First-principles data

HSE06 gives SrAu4ZnIn (I-4m2) a DOS within ~0.2 eV of E_F of 0.337 states/eV per atom.

rMS-RPBEl predicts that In2Al5P7 (I-4m2) has a hole effective mass (harmonic mean over directions) of 0.367 mₑ.

HISS predicts that PNO2F6 (Cmmm) has a calculated band gap E_g of 6.49 eV.

PBEsol predicts that ordered AlP0.75As0.25 (R3m) has a hole effective mass (harmonic mean over directions) of 0.339 mₑ, a Hill-averaged shear modulus G_H of 44.14 GPa, an E_VRH of 112.5 GPa, a C11 of 150.6 GPa and a C12 of 53.89 GPa.

evGW0@r²SCAN predicts that Au2Cu2TiS4 (I-42m) has a calculated band gap E_g of 1.32 eV.

r2SCAN predicts that CsCoSe2 (C2/m) has an atomic volume of 23.8 Å3/atom.

r2SCAN predicts that BaRh2GeAs (Fmm2) has a DOS within ~0.4 eV of E_F of 0.469 states/eV per atom and a maximum phonon frequency at Γ (simulation cell) of 262.9 1/cm.

SCAN gives Ba2Cd2P2O (I4/mmm) (in the Ba2Sr2P2O lattice) a DOS within ~0.2 eV of E_F of 0.237 states/eV per atom.

r2SCAN gives NbRuNiAl (F-43m) a density ρ of 8.266 g cm⁻³, a mean distance to the closest neighbouring atom of 2.633 Å, a length of lattice vector a of 6.080 Å and an average nearest-neighbor distance at the 8-coordinate Nb site of 2.633 Å.

PBEsol gives CaBe5As4 (P-3m1) a lowest ω_opt(Γ) (< 0 if imaginary) of -125.2 1/cm.

PBEsol gives CaLa2Zn3 (P4/mmm) a C33 of 71.20 GPa, a C44 of 32.98 GPa, an orientationally averaged unscreened plasma frequency of 3.635 eV, an in-plane Drude plasma frequency of 3.694 eV, an unscreened plasma frequency along c of 3.514 eV and a bulk resistivity × MFP, directional mean of 17.61 10⁻¹⁶ Ω m².

LDA predicts that barium arsenide (Ba3As2) (P-3m1) has a formation enthalpy of -1.12 eV/atom.